First-principles data

When the reaction Rh(MeCp)(chd)* → Rh(MeCp)* + chd* on Rh(111) precovered with 7.6 O per nm² (1.57 nm² cell, chd: 1,3-cyclohexadiene) is calculated with RPBE//rev-vdW-DF2 (remark: includes a transfer of charge that depends on the cell, and is probably overstated; the layer has a lower arrangement that the search missed; the search may have missed a lower arrangement of the layer; DFT didn't follow the whole path), the activation barrier from the adsorbed reactant is 1.35 eV.

When CH3N(CH)CH2* → CH3N(CH)CH* + H* on Pt(111) is calculated with RPBE//rev-vdW-DF2, the activation barrier from the adsorbed reactant is 0.90 eV.

We ran r²SCAN+rVV10//rev-vdW-DF2 on decomposition of adsorbed NH2NH to adsorbed NH2 and adsorbed NH on the Ni(111) surface (remark: the same calculation in rev-vdW-DF2 missed its lab check) and found that its activation barrier from the adsorbed reactant is 0.78 eV.

When the reaction Sc(CH3NCH2)* → Sc* + CH3NCH2* on Sc/Si-terminated ScSi(010) (axes c < a < b) is calculated with RPBE//rev-vdW-DF2, the activation barrier from the adsorbed reactant is 1.75 eV.

We ran optB88-vdW//rev-vdW-DF2 on the reaction Ru(cymene)(chd)* → Ru(cyclo[C(CH(CH2)(CH3))CHCHC(CH3)CHCH])(chd)* + H* on Ru(10-15) (chd: 1,3-cyclohexadiene, cymene: p-cymene) (remark: the same calculation in rev-vdW-DF2 missed its lab check; an adsorbate's ring lies on the surface, and has nearly left its metal) and found that its activation barrier from the adsorbed reactant is 0.80 eV.

We ran rev-vdW-DF2 on HCHO* → CH2* + O* on EtCp-precovered Ir(111) (1.9 EtCp/nm²) (1.61 nm² surface supercell) (remark: this method missed its lab check on clean surfaces' barriers) and found that its activation barrier from the adsorbed reactant is 0.98 eV.

We ran optB88-vdW//rev-vdW-DF2 on the reaction Co(acac)2* → Co(acac)* + acac* on Si-terminated CoSi2(111) precovered with 5.4 Cl per nm² (1.49 nm² cell, acac: acetylacetonate) (remark: the same calculation in rev-vdW-DF2 missed its lab check on clean surfaces' barriers; a lower path may have been missed; DFT didn't follow the whole path) and found that its activation barrier from the adsorbed reactant is 0.28 eV and its energy of the transition state relative to the gas-phase reactant is -2.59 eV.

When the reaction TiCpCl3* → Ti(cyclo[CCHCHCHCH])Cl3* + H* on Al-terminated Al3Ti(110) precovered with 17.1 H per nm² (1.4 nm² cell) is calculated with r²SCAN+rVV10//rev-vdW-DF2 (remark: the same calculation in rev-vdW-DF2 missed its lab check on clean surfaces' barriers; the layer rearranges into a higher form than its reference, and a lower one may exist; the surface itself rearranges; the search may have missed a lower arrangement of the layer), the activation barrier from the adsorbed reactant is 1.45 eV.

We ran r²SCAN+rVV10//rev-vdW-DF2 on the reaction AlH3(N(CH3)3)* → AlH3* + N(CH3)3* on Al/Ni-terminated NiAl(110) precovered with 2.4 dmap per nm² (1.64 nm² cell, dmap: 1-dimethylamino-2-propoxide) (remark: the same calculation in rev-vdW-DF2 missed its lab check on clean surfaces' barriers; the layer has a lower arrangement that the search missed; the barrier may be far too high, as the path may not begin at the reactant's lowest pose) and found that its activation barrier from the adsorbed reactant is 0.77 eV.

We ran optB88-vdW//rev-vdW-DF2 on the decomposition of surface-bound CH3OH to surface-bound CH2OH and H on Mo(110) with 12.5 coadsorbed CO per nm² (1.12 nm² surface supercell) (remark: the same calculation in rev-vdW-DF2 missed its lab check on clean surfaces' barriers) and found that its activation barrier from the adsorbed reactant is 1.26 eV, its reverse activation barrier from the separately adsorbed products is 0.62 eV, its energy of the transition state relative to the gas-phase reactant is 0.85 eV and its energy of the transition state less that on the clean surface, both relative to the gas is 0.94 eV.

When the reaction Sc(cyclo[C(CH2)CHCHCHCH])(MeCp)2* → Sc(MeCp)2* + cyclo[C(CH2)CHCHCHCH]* on Al/Sc-terminated Al3Sc(111) is calculated with RPBE//rev-vdW-DF2 (remark: a bond is so stretched that an adsorbate may be little more than its pieces; an adsorbate's ring lies on the surface, and has nearly left its metal; the surface itself rearranges), the activation barrier from the adsorbed reactant is 0.12 eV.

When the reaction iPr-amd* → CH3CH(CH3)NC(CH3)N* + CH3CHCH3* on Al/Cu-terminated θ-CuAl2(101) (iPr-amd: N,N'-diisopropylacetamidinate) is calculated with r²SCAN+rVV10//rev-vdW-DF2 (remark: the same calculation in rev-vdW-DF2 missed its lab check), the activation barrier from the adsorbed reactant is 1.75 eV.

We ran optB88-vdW//rev-vdW-DF2 on the reaction Cu(hfac)(vtms)* → Cu(CF3C(O)CC(CF3)O)(vtms)* + H* on Al/Cu-terminated η2-CuAl(001) (axes b < c < a) (hfac: hexafluoroacetylacetonate, vtms: vinyltrimethylsilane, SiC5H12) (remark: the same calculation in rev-vdW-DF2 missed its lab check; the barrier may be too low, as DFT didn't follow the whole path; a much lower path may exist; it probably has a faster way to split) and found that its activation barrier from the adsorbed reactant is 2.00 eV and its energy of the transition state relative to the gas-phase reactant is -2.07 eV.

We ran RPBE//rev-vdW-DF2 on dissociation of adsorbed SiH3CH3 into adsorbed CH3 and SiH3 on the Si-terminated (112) surface of tetragonal MoSi2 carrying 2.4 (CH3)3CN per nm² (1.65 nm² surface supercell) (remark: a structure isn't fully relaxed; the barrier may be too low, as DFT didn't follow the whole path; the reactant is unbound in this method, so this means little) and found that its activation barrier from the adsorbed reactant is 2.17 eV.

We ran r²SCAN+rVV10//rev-vdW-DF2 on surface decomposition of Mo(OH)Cl4* to MoOCl4* + H* on the Si termination of Mo5Si3(110) (remark: the same calculation in rev-vdW-DF2 missed its lab check) and found that its activation barrier from the adsorbed reactant is 0.90 eV.

When the decomposition of Si3H8* to SiH3SiH2* + SiH3* on acac-covered Co/Si-terminated CoSi(100) at 2.6 acac/nm² (1.56 nm² cell, acac: acetylacetonate) is calculated with rev-vdW-DF2 (remark: this method missed its lab check on clean surfaces' barriers; an adsorbate has partly split; it may split as it lands), the activation barrier from the adsorbed reactant is 0.98 eV.

We ran RPBE//rev-vdW-DF2 on the reaction Al(N(CH3)2)3* → Al(N(CH3)2)2* + N(CH3)2* on Al-terminated RuAl(100) precovered with 1.9 acac per nm² (1.61 nm² cell, acac: acetylacetonate) (remark: the barrier may be far too high, as the path may not begin at the reactant's lowest pose; the layer rearranges into a higher form than its reference, and a lower one may exist; the reactant is unbound in this method, so this means little) and found that its activation barrier from the adsorbed reactant is 0.52 eV.

When the reaction HfH(NH2)CpCl2* → HfHCpCl2* + NH2* on Hf/N-terminated HfN(100) is calculated with RPBE//rev-vdW-DF2, the activation barrier from the adsorbed reactant is 0.85 eV.

We ran r²SCAN+rVV10//rev-vdW-DF2 on the reaction AlH(N(CH3)2)* → AlH* + N(CH3)2* on Al-terminated D023-ZrAl3(110) (remark: the same calculation in rev-vdW-DF2 missed its lab check) and found that its activation barrier from the adsorbed reactant is 0.84 eV.

We ran optB88-vdW//rev-vdW-DF2 on the elementary step *CH3CN → *CH2CN + *H on the Ni/Si-terminated (010) facet of NiSi in the cell setting with b < a < c (remark: the same calculation in rev-vdW-DF2 missed its lab check) and found that its activation barrier from the adsorbed reactant is 1.18 eV and its energy of the transition state relative to the gas-phase reactant is -0.55 eV.

We ran rev-vdW-DF2 on the surface reaction SiH2Cl2_ad → SiH2Cl_ad + Cl_ad on Si-terminated Mo3Si(110) in the presence of 14.8 coadsorbed F per nm² (1.35 nm² surface supercell) (remark: this method missed its lab check on clean surfaces' barriers; the surface itself rearranges; the layer rearranges into a lower form than its reference; it may split as it lands; the layer has a lower arrangement that the search missed; counts from the reactant's rearranged layer; the top may be too high, as its layer is in a higher form than the reactant's; may include a further rebuilding of the surface) and found that its activation barrier from the adsorbed reactant is 2.34 eV.

When the dissociation of adsorbed Al(CH3)2Cl into adsorbed Al(CH3)2 and Cl on Al/Ir-terminated IrAl(110) with 9.8 preadsorbed F atoms per nm² (1.02 nm² surface supercell) is calculated with r²SCAN+rVV10//rev-vdW-DF2 (remark: the same calculation in rev-vdW-DF2 missed its lab check on clean surfaces' barriers; the surface itself rearranges; the layer rearranges into a higher form than its reference, and a lower one may exist; an adsorbed state may be short-lived; it may split as it lands; the layer has a lower arrangement that the search missed; the saddle has no imaginary mode on a rigid slab; the search may have missed a lower arrangement of the layer; may include a further rebuilding of the surface), the activation barrier from the adsorbed reactant is 0.05 eV.

When the reaction (Cp)* → CHCHCHCHCH* on Al-terminated Ni2Al3(10-11) is calculated with r²SCAN+rVV10//rev-vdW-DF2 (remark: the same calculation in rev-vdW-DF2 missed its lab check), the activation barrier from the adsorbed reactant is 1.60 eV.

We ran RPBE//rev-vdW-DF2 on SiI3CH3* dissociation to SiI2CH3* + I* on the Ti5Si3(0001) surface exposing both Si and Ti (remark: the program warned about an electronic state; it probably has a faster way to split; DFT didn't follow the whole path) and found that its activation barrier from the adsorbed reactant is 0.21 eV and its energy of the transition state relative to the gas-phase reactant is -0.15 eV.

When dissociation of adsorbed HI into adsorbed H and I on Si-terminated TaSi2(10-12) precovered with 7.9 Si per nm² (1.53 nm² surface supercell) is calculated with r²SCAN+rVV10//rev-vdW-DF2 (remark: the same calculation in rev-vdW-DF2 missed its lab check on clean surfaces' barriers), the activation barrier from the adsorbed reactant is 0.09 eV, the energy of the transition state relative to the gas-phase reactant is -0.28 eV and the energy of the transition state less that on the clean surface, both relative to the gas is 0.02 eV.

When the surface reaction SiH4_ad → SiH3_ad + H_ad on Si-terminated NiSi2(111) in the presence of 15.6 coadsorbed Ni per nm² (1.15 nm² surface supercell) is calculated with RPBE//rev-vdW-DF2, the activation barrier from the adsorbed reactant is 0.12 eV, the reverse activation barrier from the separately adsorbed products is 0.23 eV and the energy of the transition state relative to the gas-phase reactant is -0.80 eV.

When hydrogen transfer to the surface (SiH4* → SiH3* + H*) on Si-terminated NbSi2(10-12) with an initial Si adatom density of 13.7 nm⁻² (1.53 nm² surface supercell) is calculated with RPBE//rev-vdW-DF2 (remark: the layer has a lower arrangement that the search missed; the reactant is unbound in this method, so this means little), the activation barrier from the adsorbed reactant is 0.80 eV.

We ran rev-vdW-DF2 on the reaction SiH2Cl2* → SiH2Cl* + Cl* on Si-terminated IrSi(011) (axes b < a < c) precovered with 8.9 Cl per nm² (1.57 nm² surface supercell) (remark: this method missed its lab check on clean surfaces' barriers; the layer rearranges into a higher form than its reference, and a lower one may exist) and found that its activation barrier from the adsorbed reactant is 0.75 eV, its reverse activation barrier from the separately adsorbed products is 0.81 eV and its energy of the transition state relative to the gas-phase reactant is 0.43 eV.

We ran optB88-vdW//rev-vdW-DF2 on the reaction SiH3Cl* → SiH3* + Cl* on Si-terminated PtSi(011) (axes b < a < c) precovered with 6.3 Cl per nm² (1.58 nm² surface supercell) (remark: the same calculation in rev-vdW-DF2 missed its lab check on clean surfaces' barriers; the surface itself rearranges) and found that its activation barrier from the adsorbed reactant is 1.94 eV, its energy of the transition state relative to the gas-phase reactant is 1.57 eV and its energy of the transition state less that on the clean surface, both relative to the gas is 1.46 eV.

We ran RPBE//rev-vdW-DF2 on the reaction cyclo[C(CH)CHCHCHCH]* → cyclo[CCHCHCHCH]* + CH* on Si-terminated HfSi(210) (axes b < c < a) and found that its activation barrier from the adsorbed reactant is 1.67 eV.

We ran optB88-vdW//rev-vdW-DF2 on SiHCl3(ads) → SiCl3(ads) + H(ads) on Ni-terminated δ-Ni2Si(100) (axes b < a < c), Cl-precovered at 5.7 nm⁻² (1.05 nm² surface supercell) (remark: the same calculation in rev-vdW-DF2 missed its lab check on clean surfaces' barriers) and found that its activation barrier from the adsorbed reactant is 0.18 eV, its energy of the transition state relative to the gas-phase reactant is -0.75 eV and its energy of the transition state less that on the clean surface, both relative to the gas is 0.73 eV.

We ran RPBE//rev-vdW-DF2 on Ta(N(CH3)2)4(NH3)* ⟶ Ta(N(CH3)2)3(NH3)* + N(CH3)2* at the N-terminated ε-phase TaN(10-11) surface and found that its activation barrier from the adsorbed reactant is 0.03 eV.